rhombohedral Mn₂Pd₄InSb (01-15) surface in No. 166
functional: r²SCAN
E_surf: 1.15 J/m²

trigonal Fe₅Si (10-14) surface in No. 164
functional: r²SCAN
E_surf: 2.51 J/m²